{"compound": "Fe4Pd5", "space_group": "I4/mmm", "method": "r2SCAN", "formation energy [eV per atom]": -0.09}
{"compound": "hexagonal Zn₃Pt₂Y", "space_group": "P6/mmm, no. 191", "method": "r2SCAN", "formation energy [eV per atom]": -0.81}
{"compound": "Sc4Pt3Ga", "space_group": "R3m", "method": "r2SCAN", "formation energy [eV per atom]": -1.16}
{"compound": "Pb7CuSn8Te16", "space_group": "P1", "method": "HSEsol", "formation energy [eV per atom]": -0.32}
{"compound": "monoclinic Bi₅Ba₅O₁₃", "space_group": "C2, no. 5", "method": "r2SCAN", "formation energy [eV per atom]": -2.01}
{"compound": "Pd4Cu5Ge", "space_group": "P4/m", "method": "r2SCAN", "formation energy [eV per atom]": -0.20}
{"compound": "monoclinic Ga₂Ba₃O₆", "space_group": "C2/c, no. 15", "method": "r2SCAN", "formation energy [eV per atom]": -2.59}
{"compound": "SrIn", "space_group": "Fdd2", "method": "r2SCAN", "formation energy [eV per atom]": -0.57}
{"compound": "orthorhombic FeTb₂C₄", "space_group": "Ibam, no. 72", "method": "r2SCAN+rVV10", "formation energy [eV per atom]": -0.38}
{"compound": "trigonal Mg₂SrCl₆", "space_group": "P-31m, no. 162", "method": "r2SCAN+rVV10", "formation energy [eV per atom]": -2.45}
{"compound": "rhombohedral Ta₂Zr₄C₅", "space_group": "R-3m, no. 166", "method": "r2SCAN", "formation energy [eV per atom]": -0.91}
{"compound": "monoclinic Pd₇Ni₅", "space_group": "C2/m, no. 12", "method": "r2SCAN", "formation energy [eV per atom]": 0.01}